| formula | symmetry | case | functional | remark | result |
|---|---|---|---|---|---|
| AgHg2AlS4 (silver mercury aluminum sulfide) | I-42m | interstitial H atom, in the growth that favours it most | r2SCAN with HSE06 band edges | - | defect formation energy at the valence band maximum (q = +1) -0.10 eV; defect formation energy at the valence band maximum (q = 0) 1.46 eV |
| Rb2SiF6 | Fm-3m | (110) surface, terminated by 2 F over Rb2SiF2, from the bulk band edges | DFT-r2SCAN | - | electron affinity (EA) 0.63 eV |
| Sr2Mn3(HPO4)2(PO4)2 | P21/c | (100) surface, terminated by O over Sr, from the bulk band edges | DFT-HSE06 | - | ionization energy 6.24 eV |
| C14 Laves phase TiCr2 | - | (10-11) surface, terminated by Cr over TiCr and, on the other side, terminated by TiCr over Ti | DFT-r2SCAN | - | average surface energy of the two slab faces 3.25 J m⁻²; average tensile surface stress (τ11 + τ22)/2 2.8 N/m |
| LiPu3Br8 (lithium plutonium bromide) | R-3m | - | r2SCAN+rVV10 | - | μ_Pu 5.28 μ_B |
| BaTe2 | I4/mcm | Te vacancy | r2SCAN+rVV10 with HSE06 band edges | - | transition level ε(0/-) measured from the VBM 1.08 eV; transition level ε(0/-) measured down from the CBM 0.04 eV |
| La4Cu6MnS10 (lanthanum copper manganese sulfide) | P-1 | (1-13) surface, terminated by a half layer of S over a half layer of S and La, from the bulk band edges | DFT-HSE06 | - | electron affinity (EA) 3.12 eV |
| HfGe (hafnium germanide) | Fm-3m | (111) surface, terminated by a half layer of Hf over Ge | DFT-r2SCAN | - | work function 2.94 eV |
| B1 MgO | - | N substituting for O neighboring F substituting for O | DFT-HSE06 | - | total spin moment for q = +2 2 μ_B; total spin moment for q = +1 1 μ_B; total spin moment for q = 0 0 μ_B |
| theta-Al2O3 | - | Si substituting for Al neighboring N substituting for O | DFT-r2SCAN | - | E_rel (lowest found at r = 3.28 Å, q = 0, zero at the nearest pair) 0.81 eV; E_rel (lowest found at r = 3.42 Å, q = 0, zero at the nearest pair) 0.85 eV; E_rel (lowest found at r = 4.1 Å, q = 0, zero at the nearest pair) 0.80 eV; E_rel (lowest found at r = 4.21 Å, q = 0, zero at the nearest pair) 0.77 eV; E_rel (lowest found at r = 4.23 Å, q = 0, zero at the nearest pair) 0.88 eV; E_rel (lowest found at r = 4.39 Å, q = 0, zero at the nearest pair) 0.86 eV |
| NiCoAsO6 | P-31c | (10-10) surface, terminated by AsO2 (out of CoAsO4) over CoO2 (out of CoAsO4) and Ni2O4 | DFT-r2SCAN | - | isotropic surface stress f (tensile positive) -0.3 N/m |
| HfRh4Zn2Ga intermetallic | P4/mmm | (101) surface, terminated by a half layer of Zn over Rh | DFT-r2SCAN | - | work function 4.35 eV |
| Li2Ti6O13 (lithium titanium oxide) | C2/m | F substituting for O, site 4i at 0.16 0 0.9, in the growth that favours it most | r2SCAN with HSE06 band edges | further charges may be stable | formation energy for EF in the middle of the band gap -0.89 eV |
| Cu2ZnSi0.625Sn0.375S4 | Pmn21 | random mixed crystal | DFT-HSE06 | - | theoretical bandgap energy 1.90 eV |
| CaGe2O5 | P-1 | Ge on Ca's site, in the growth that favours it most | r2SCAN with HSE06 band edges | further charges may be stable | formation energy for EF in the middle of the band gap 1.19 eV |
| MgHgZn2S4 | I-42m | Zn on Mg's site, in the growth that favours it most | r2SCAN with HSE06 band edges | further charges may be stable | formation energy for EF in the middle of the band gap -0.04 eV |
| rhombohedral LiTaO3 | - | In diffusing interstitially, triply positive | DFT-HSE06 | - | migration barrier in the (0 0 1) plane 3.65 eV |
| diamond (C) | - | native C interstitial neighboring a Mg substitutional | DFT-r2SCAN | - | pair binding energy for Mg_C′ + C_i^{×} ⇌ (Mg_C–C_i)′ (positive = bound) 3.91 eV; pair binding energy for Mg_C′′ + C_i^{×} ⇌ (Mg_C–C_i)′′ (positive = bound) 2.45 eV |
| ZnGa4As4S | R3m | F on S's site, in the growth that favours it most | r2SCAN with HSE06 band edges | further charges may be stable | defect formation energy at the valence band maximum (q = +1) 0.55 eV; defect formation energy at the valence band maximum (q = 0) 1.82 eV; defect formation energy at the valence band maximum (q = -1) 2.05 eV |
| Tb3Tl5 intermetallic | Cmcm | (110) surface, terminated by a half layer of Tl over Tl | DFT-r2SCAN | - | work function 3.75 eV |
| MgGe(PO4)2 | C2/m | (10-1) surface, terminated by O over 3 O, from the bulk band edges | DFT-HSE06 | - | electron affinity (EA) 4.19 eV |
| zinc-blende GaAs | F-43m | Te substituting for As neighboring Ga on the As site | DFT-r2SCAN | - | transition level ε(+/0) measured from the VBM 0.04 eV; transition level ε(0/-) measured from the VBM 0.33 eV |
| Ni5O4(AsO4)2 | C2/m | - | DFT-r2SCAN | - | Fermi-level spin polarization -95 % |
| Cu2MgSiTe4 | I-42m | interstitial H atom, in the growth that favours it most | r2SCAN+rVV10 with HSE06 band edges | - | defect formation energy at the valence band maximum (q = +1) 1.28 eV; defect formation energy at the valence band maximum (q = -1) 2.25 eV |
| ordered Sn0.875Ge0.125O2 | Immm | F substituting for O, site 8l at 0 0.19 0.38, in the growth that favours it most | r2SCAN with HSE06 band edges | - | defect formation energy at the valence band maximum (q = +1) -2.45 eV; defect formation energy at the valence band maximum (q = 0) 0.36 eV |
| chalcopyrite LiAlTe2 | - | N substituting for Te | r2SCAN+rVV10 with HSE06 band edges | further charges may be stable | number of unpaired spins in charge state 0 1; number of unpaired spins in charge state -1 0.00 |
| Mg8B5N10I | Imma | N vacancy, site 16j at 0.14 0.04 0.65, in the growth that favours it most | r2SCAN with HSE06 band edges | further charges may be stable | formation energy for EF in the middle of the band gap 1.04 eV |
| Ba2CaUO6 (barium calcium uranium oxide) | P21/c | (10-1) surface, terminated by O over O | DFT-r2SCAN | - | energy of filled surface states above the top of the valence band 0.76 eV; isotropic surface stress f (tensile positive) -0.3 N/m |
| SrZn2As2 | P-3m1 | Al on Zn's site, in the growth that favours it most | r2SCAN with HSE06 band edges | - | defect formation energy at the valence band maximum (q = +1) -0.34 eV; defect formation energy at the valence band maximum (q = 0) 0.80 eV |
| BiIn2S4 | P4/nnc | (110) surface, ending in half a plane of Bi over S | r2SCAN+rVV10 | - | theoretical surface band gap 1.84 eV |
| wurtzite GaN | P63mc | In on Ga's site next to interstitial H | DFT-HSE06 | - | total spin moment for q = +1 0 μ_B; total spin moment for q = -1 0 μ_B |
| DyZn5 | P6/mmm | (10-10) surface, ending in half a plane of Zn over 2 Zn and, on the other side, ending in half a plane of Zn over DyZn | DFT-r2SCAN | - | average surface energy of the two slab faces 1.40 J m⁻²; average tensile surface stress (τ11 + τ22)/2 1.0 N/m |